DFT (r2SCAN) gives the (0001) surface of Zr5GaSn3 (P63/mcm) an electron work function of 3.49 eV.
DFT (r2SCAN) predicts that the (11-21) face of CaPd2Al3 intermetallic (P6/mmm, no. 191) has an electron work function of 4.01 eV.
DFT (r2SCAN) gives Heusler Co2MnGe (110) an electron work function of 4.63 eV.
DFT (r2SCAN) predicts that the (10-11) face of rhodium germanide (Rh2Ge3) (P63/mmc, no. 194) has an electron work function of 4.60 eV.
RPBE predicts that the (100) face of bismuth nickel selenide (BiNiSe) (P213, no. 198) (without spin polarization) has an electron work function of 4.23 eV.
DFT (r2SCAN) predicts that the (10-12) face of LaPd5 intermetallic (P6/mmm, no. 191) has an electron work function of 4.12 eV.
DFT (r2SCAN) gives the (001) face of La3Pt4In7 intermetallic (C2/m, no. 12) an electron work function of 3.95 eV.
DFT (r2SCAN) gives the (001) face of NbAu3 intermetallic (P4/mmm, no. 123) an electron work function of 4.95 eV.
r2SCAN+rVV10 predicts that the (013) surface of Sr3Cu4Ge4 (Immm) has an electron work function of 3.05 eV.
r2SCAN+rVV10 gives the (10-1) surface of FeRhSb6 (C2/m) an electron work function of 4.67 eV.
DFT (r2SCAN) gives the (100) face of strontium platinum silicide (SrPt4Si4) (I422, no. 97) an electron work function of 3.21 eV.
DFT (r2SCAN) gives the (110) face of Sc5Cu2 intermetallic (I4/mmm, no. 139) an electron work function of 3.32 eV.
DFT (r2SCAN) predicts that the (111) face of Au6InAl2 intermetallic (C2/c, no. 15) has an electron work function of 4.67 eV.
DFT (r2SCAN) gives D019 Zr3Al (10-10) an electron work function of 3.34 eV.
r2SCAN+rVV10 gives CsCl-type CaHg (211) (Pm-3m, no. 221) an electron work function of 3.11 eV.
DFT (r2SCAN) gives the (10-10) face of Ni2Al intermetallic (P-3m1, no. 164) (without spin polarization) an electron work function of 4.57 eV.
DFT (r2SCAN) gives the (100) face of titanium vanadium carbide (TiVC) (I-42d, no. 122) an electron work function of 3.51 eV.
DFT (r2SCAN) predicts that the (101) face of Ca3CuAg intermetallic (P21/m, no. 11) has an electron work function of 2.57 eV.
DFT (r2SCAN) gives the (213) face of Rh2HfAl intermetallic (I4/mmm, no. 139) an electron work function of 4.33 eV.
r2SCAN+D4 gives the (0001) face of lanthanum iridium telluride (La4Ir2Te) (R-3m, no. 166) an electron work function of 2.52 eV.
r2SCAN+rVV10 gives the (100) surface of A15 Mo3Pt (Pm-3n) an electron work function of 4.54 eV.
DFT (r2SCAN) gives the (010) face of SrCa3Pt intermetallic (Cmmm, no. 65) an electron work function of 2.56 eV.
DFT (r2SCAN) predicts that the (010) face of nickel vanadium telluride (NiVTe2) (Pmna, no. 53) has an electron work function of 4.67 eV.
DFT (r2SCAN) predicts that Ag2C3S3 (110) (P-1, no. 2) has an electron work function of 5.53 eV.